compound, case, functional, remark, result
"polar orthorhombic (Pca21) HfO2 with Ce on 12.5% of the cation sites, with the dopants filling adjacent cation planes in turn, normal to the polar phase's c axis", "stress-free, Hf28Ce4O64 cell, uniform polarization reversal with the polar and spacer layers swapping roles", HSE06 on r2SCAN+rVV10 geometries, another path to the same state is lower, calculated electronic band gap (at the transition state) 4.00 eV
anatase TiO₂:Sn (1 Sn_Ti per 8 f.u.), "(001) film at +2% biaxial strain, space group P2", DD-PBE0 on r2SCAN+rVV10 geometries, not checked against measurements, calculated electronic band gap 3.46 eV
SrZrO₃ in its perovskite form, "(001) film at -2% biaxial strain, space group P21/m", DFT (LDA), not checked against measurements, calculated electronic band gap 3.83 eV
Sc-doped monoclinic ZrO₂ (P21/c) with Sc on 6.25% of cation sites and charge-compensating vacancies on 1.56% of O sites, "clamped to the polar phase's (001) plane at -2% biaxial strain, in its own lowest orientation, one quasi-random Zr30Sc2O63 cell", r2SCAN+rVV10, not checked against measurements, calculated electronic band gap (counting any defect levels) 3.94 eV
layered hexagonal (held flat) Al0.75Sc0.25N with Hf on 12.5% of the cation sites and compensating vacancies on 4.17% of the cation sites, "stress-free, one quasi-random Al28Sc12Hf6N48 cell", HSE06 on r2SCAN+rVV10 geometries, this method missed its lab check, calculated electronic band gap (counting any defect levels) 2.91 eV
ytterbium-doped wurtzite GaN (8.33% of cation sites), "stress-free, one quasi-random Ga44Yb4N48 cell, lowest unconstrained path found for polarization reversal in 48 formula units", HSE06 on r2SCAN+rVV10 geometries, 4f levels left out, calculated electronic band gap (at the transition state) 3.01 eV
"ZrO₂ in the antipolar Pbca structure, dual-substituted on the cation sublattice with 12.5% Y and 6.25% Mo", "stress-free, one quasi-random Zr26Y4Mo2O64 cell", DFT-r2SCAN, not checked against measurements, calculated electronic band gap (counting any defect levels) 2.18 eV
Mg-Hf co-doped wurtzite AlN with 8.33% Mg and 8.33% Hf on the cation sites, "(0001) film at -3% biaxial strain, one quasi-random Al40Mg4Hf4N48 cell", DFT-r2SCAN, the same calculation in HSE06 missed its lab check, calculated electronic band gap (counting any defect levels) 3.19 eV
"zb-AlN:Mg,Hf with Mg on 12.5% and Hf on 12.5% of cation sites", "stress-free, one quasi-random Al36Mg6Hf6N48 cell", HSE06 on r2SCAN+rVV10 geometries, this method missed its lab check, calculated electronic band gap (counting any defect levels) 3.29 eV
wurtzite AlN with Zn on 2.08% of the cation sites and O on 2.08% of the anion sites, "stress-free, one quasi-random Al47ZnN47O cell, uniform polarization reversal through the layered hexagonal structure", HSE06 on r2SCAN+rVV10 geometries, -, calculated electronic band gap (at the transition state) 4.56 eV
rutile TiO₂ with 2 In_Ti and 1 V_O per 8-f.u. cell, "lowest arrangement found, stress-free, space group Imm2", DFT-PBEsol, not checked against measurements, calculated electronic band gap 2.26 eV
polar Pca2₁ Hf₀.₅Zr₀.₅O₂ containing Nd on 12.5% of cation sites together with compensating O-site vacancies on 3.12% of O sites, "stress-free, one quasi-random Hf14Zr14Nd4O62 cell, lowest unconstrained path found for polarization reversal in 32 formula units", HSE06 on r2SCAN+rVV10 geometries, 4f levels left out, calculated electronic band gap (at the transition state) 4.99 eV
wurtzite Al0.67Sc0.33N with Zn on 12.5% of the cation sites and compensating vacancies on 4.17% of the N sites, "stress-free, one quasi-random Al26Sc16Zn6N46 cell", DFT-HSE06, this method missed its lab check, calculated electronic band gap (counting any defect levels) 2.16 eV
180° DW on (11-20) in wurtzite-type ZnS, the armchair inversion boundary, HSE06 on r2SCAN+rVV10 geometries, not checked against measurements; small changes of the gap are unreliable, "calculated electronic band gap (of a single domain, on the supercell's k-mesh) 3.35 eV; calculated electronic band gap (with the walls, on the supercell's k-mesh) 3.39 eV; ΔE_VBM relative to a single domain 0.00 eV; CBM shift with respect to the single domain 0.04 eV"
180° domain wall on the (110) plane of Pca2_1 Zr₀.₇₅Hf₀.₂₅O₂, "with the tetragonal pattern reversed and the polar layers in register, cations ordered with one Hf in each 12-atom cell", r2SCAN+rVV10, not checked against measurements, "calculated electronic band gap (of a single domain, on the supercell's k-mesh) 4.48 eV; calculated electronic band gap (with the walls, on the supercell's k-mesh) 4.49 eV; ΔE_VBM relative to a single domain -0.02 eV; CBM shift with respect to the single domain -0.02 eV"
polar Pca2₁ Hf₀.₅Zr₀.₅O₂ containing Ga on 6.25% of cation sites together with compensating O-site vacancies on 1.56% of O sites, "clamped to the polar phase's (001) plane at +2% biaxial strain, in its own lowest orientation, one quasi-random Hf15Zr15Ga2O63 cell", DFT-PBEsol, not checked against measurements, calculated electronic band gap (counting any defect levels) 3.53 eV
boron-doped wurtzite AlN (16.7% of cation sites), "(0001) film at -1% biaxial strain, one quasi-random Al40B8N48 cell, lowest unconstrained path found for polarization reversal in 48 formula units", HSE06 on r2SCAN+rVV10 geometries, -, calculated electronic band gap (at the transition state) 5.52 eV
the 180° domain wall on (010) in polar orthorhombic (Pca21) Hf0.5Zr0.5O2, "with the tetragonal pattern reversed and the polar layers shifted by half a cell, cations ordered in planes that alternate along a", r2SCAN+rVV10, not checked against measurements, "calculated electronic band gap (of a single domain, on the supercell's k-mesh) 4.61 eV; calculated electronic band gap (with the walls, on the supercell's k-mesh) 3.91 eV; ΔE_VBM relative to a single domain 0.45 eV; CBM shift with respect to the single domain -0.25 eV"
wurtzite Al0.67Sc0.33N with In on 2.08% of the cation sites, "stress-free, one quasi-random Al31Sc16InN48 cell, uniform polarization reversal through the layered hexagonal structure", HSE06 on r2SCAN+rVV10 geometries, -, calculated electronic band gap (at the transition state) 2.94 eV
centrosymmetric orthorhombic (Pbcn) Hf₀.₅Zr₀.₅O₂ with Sn dopants on 37.5% of the metal sites, "stress-free, one quasi-random Sn12Hf10Zr10O64 cell", HSE06 on r2SCAN+rVV10 geometries, not checked against measurements, calculated electronic band gap (counting any defect levels) 5.01 eV
parallel bilayer of WSi2N4 on MoSi2N4 in AbBcBbA CaAbAaC stacking, "sites lettered from the bottom, anions in capitals, strained to a common lattice", rev-vdW-DF2, not checked against measurements, calculated electronic band gap 1.39 eV
SrHfO₃ perovskite with 2 Nb on Hf sites and 1 strontium vacancy per 8 f.u., "lowest arrangement found, stress-free, space group P1", DFT-PBEsol, not checked against measurements, calculated electronic band gap 3.22 eV
wurtzite-type ZnO containing Ge at 4.17% of cation sites and charge-balancing cation vacancies at 4.17% of cation sites, "stress-free, one quasi-random Zn44Ge2O48 cell", DFT-HSE06, this method missed its lab check, calculated electronic band gap (counting any defect levels) 2.29 eV
P21/c ZrO₂ co-doped with 3.12% Ga on the cation sublattice and 1.56% F on the anion sublattice, "stress-free, one quasi-random Zr31GaO63F cell", DFT-HSE06, not checked against measurements, calculated electronic band gap (counting any defect levels) 5.31 eV
Pca2₁ ZrO₂ with 18.8% Sn on the cation sites, "stress-free, one quasi-random Zr26Sn6O64 cell, uniform polarization reversal through the tetragonal structure", HSE06 on r2SCAN+rVV10 geometries, -, calculated electronic band gap (at the transition state) 5.33 eV
a bilayer of H-MoSTe (S-Mo-Te from the bottom) on WSe2 in AbA CbC stacking, "sites lettered from the bottom, anions in capitals, strained to a common lattice", optB86b-vdW, not checked against measurements, calculated electronic band gap 0.38 eV
polar Pca2₁ ZrO₂ containing Mg on 3.12% of cation sites together with compensating O-site vacancies on 1.56% of O sites, "clamped to the polar phase's (111) plane at -1% biaxial strain, in its own lowest orientation, one quasi-random Zr31MgO63 cell", HSE06 on r2SCAN+rVV10 geometries, not checked against measurements, calculated electronic band gap (counting any defect levels) 5.15 eV
"P21/c-phase Hf₀.₅Zr₀.₅O₂ with 12.5% of cation sites Al, 6.25% of cation sites Ti and 3.12% of O sites vacant to compensate charge", "stress-free, one quasi-random Hf13Zr13Al4Ti2O62 cell", r2SCAN+rVV10, not checked against measurements, calculated electronic band gap (counting any defect levels) 3.34 eV
wurtzite AlN with Ga on 16.7% of the cation sites and Lu on 16.7% of the cation sites, "stress-free, one quasi-random Al32Ga8Lu8N48 cell", DFT (LDA), the same calculation in HSE06 missed its lab check, calculated electronic band gap (counting any defect levels) 3.25 eV
perovskite SrHfO3, "(001) film at +1% biaxial strain, space group Pnma", DD-PBE0 on r2SCAN+rVV10 geometries, not checked against measurements, calculated electronic band gap 6.34 eV
La/V co-doped tetragonal ZrO₂ (P42/nmc) with 6.25% La and 6.25% V on the cation sites, "stress-free, one quasi-random Zr28La2V2O64 cell", r2SCAN+rVV10, not checked against measurements, calculated electronic band gap (counting any defect levels) 2.84 eV
In-doped anatase TiO₂ with 2 In on the Ti sublattice and 2 Li at interstitial sites per 8 f.u., "lowest arrangement found, stress-free, space group P1", HSE06 on r2SCAN+rVV10 geometries, not checked against measurements, calculated electronic band gap 3.78 eV